DFT results

An interstitial F atom adjacent to B substituting for Si in α-quartz silica (charge -1, spin 1/2, about C1 symmetry, nucleus: F with 1 Si at 1.64 Å, part of the defect, 2.36 Å from the atom with the most spin) was studied in PBEsol on HSE06 geometries, where its spin-up minus spin-down electron count in the atom's Voronoi cell equals 0.006 electrons.
an isolated pair of neutral Li and Sr atoms (lowest electronic state found, relative to the separate atoms) was studied in scalar-relativistic PBE0 (remark: not checked against measurements), where its interaction energy at a separation of 0.1 Å equals 7939.2 eV, its interaction energy at a separation of 0.125 Å equals 5503.2 eV, its interaction energy at a separation of 0.15 Å equals 3984.2 eV, its interaction energy at a separation of 0.2 Å equals 2298.4 eV, its interaction energy at a separation of 0.25 Å equals 1470.9 eV and its interaction energy at a separation of 0.3 Å equals 1016.5 eV.
Within HISS, interstitial O₂ in amorphous Ga-Zn-O (Ga:Zn = 1:2) (adjacent to a void, where the charge 0 state is a triplet O₂ molecule with no metal bound to either O) (remark: a learned potential made the glass; not checked against measurements, and a related check on crystals missed; one site in one model; includes a lasting rearrangement of the glass) is found to have a charge-state transition level (0/-) under the CBM of 0.91 eV and a charge-state transition level (-/2-) under the CBM of 1.20 eV.
Within HSE06 on r2SCAN geometries (VASP), Se on Si's site at the I3 (T2) stacking fault on (0001) in Si in P63/mmc (charge 0) (remark: not checked against measurements) is found to have a ΔE_seg (site adjacent to the fault plane, nearest position, negative = segregation favored) of 0.123 eV and a segregation energy at the lowest-energy site near the fault (negative = bound) of -0.007 eV.
Within PBEsol ΔSCF on r2SCAN+rVV10 geometries, an O atom (in CH3O3S; bonded to S, and to Ru of the surface; one of 3 alike) of reacted MeSO3H (split into CH3O3S (on Ru) and H (on O)) on Ru(0001), with a quarter layer of O in hcp hollows (2×2) (coverage 0.99 per nm²) (remark: its lab check passed, but had no case like this; other products may be lower) is found to have a BE(O 1s) relative to the Fermi edge with single-line experimental calibration of 532.22 eV.
Within harmonic transition-state theory on RPBE//rev-vdW-DF2, the surface reaction CH₃N(CH)CH₂* + O* ⟶ CH₃N(C)CH₂* + OH* on the Mo(110) slab is found to have a log10 of the forward rate constant in s⁻¹ at 200 °C, per site at unit coverages of 1.4, a log10 of the forward rate constant in s⁻¹ at 300 °C, per site at unit coverages of 3.4, a log10 of the forward rate constant in s⁻¹ at 400 °C, per site at unit coverages of 4.8 and a log10 of the reverse rate coefficient in s⁻¹ per surface site at 300 °C, for unit coverages of the reacting species of 10.1.
Within HSE06 (relaxed in HSE06), hydrogen interstitial in melt-quenched amorphous InGaZnO₄ (270 K/ps) (E_F at the CBM, referenced to ½H₂) (remark: a learned potential made the glass; not checked against measurements) is found to have a std. dev. over samples of E_f at the most stable site, charge +1 of 0.17 eV and a SD over samples of E_f at the most stable site (q = -1, hydride only at q = -1) of 0.19 eV.
An In atom (bonded to 6 O; 2.90 Å from the defect) at interstitial H (charge -1; as a hydroxyl; nearest metals In at 2.6 Å, In at 2.7 Å, In at 2.8 Å, In at 2.9 Å and In at 3.0 Å) in amorphous In₂O₃ was studied in r2SCAN (remark: not checked against measurements; a learned potential made the glass; metals trap two of the electrons, and in HSE06 such forms are almost never as stable as charge +1; includes a lasting rearrangement of the glass; without the cell's charged background, about 0.2 eV higher per unit of positive charge; with the core hole its sign may differ), where its initial-state In 1s core-level binding energy shift relative to the In average in the defect-free film equals -0.33 eV and its initial-state contribution to the In 1s binding energy shift, referenced to the same atom with no defect present equals -0.13 eV.
The reaction [C6H5S]* + MoCl5 → Cl* + [C6H5S]MoCl4 at a full inhibitor layer of benzenethiol (bound by PhSH + NH2* → C6H5S* + NH3; 3.4 per nm²), less one molecule per cell, on NH₂/NH-terminated amorphous Si₃N₄ (4.3 NH₂/nm², 4.3 NH/nm²) (supercell area of 1.16 nm²) was studied in optB88-vdW//r2SCAN+rVV10 (remark: not checked against measurements; its edge-sharing tetrahedra may be unusually reactive; its electronic state is in doubt; one patch of a glass that a learned potential made; the slab has a lower form), where its ΔE_rxn (separated reactants → adsorbed products) equals -1.63 eV.
ClF3 adsorbed on 4H-SiC(0001), with one OH on each top Si atom (coverage 1.02 per nm², intact) was studied in HSE06-D3//r2SCAN+rVV10 (remark: not checked against measurements; an idealized termination), where its E_ad (negative values indicate attraction to the surface) equals -0.37 eV.
the S–Rb pair (neutral atoms, isolated) (lowest-energy electronic solution found, vs. two non-interacting atoms) was studied in scalar-relativistic LDA (remark: not checked against measurements), where its interaction energy at a separation of 1.1 Å equals 78.23 eV, its interaction energy at a separation of 1.2 Å equals 50.82 eV, its interaction energy at a separation of 1.3 Å equals 33.02 eV, its interaction energy at a separation of 1.4 Å equals 21.58 eV, its interaction energy at a separation of 1.5 Å equals 14.26 eV and its interaction energy at a separation of 1.6 Å equals 9.262 eV.
an extra Mg atom in PSG with P:Si = 1:8 (charge state +2, averaged over the lowest-energy site in each cell) was studied in r2SCAN (remark: this method missed its lab check; the glass is a bond-switching model), where its first-neighbour distance of the Mg atom equals 1.93 Å.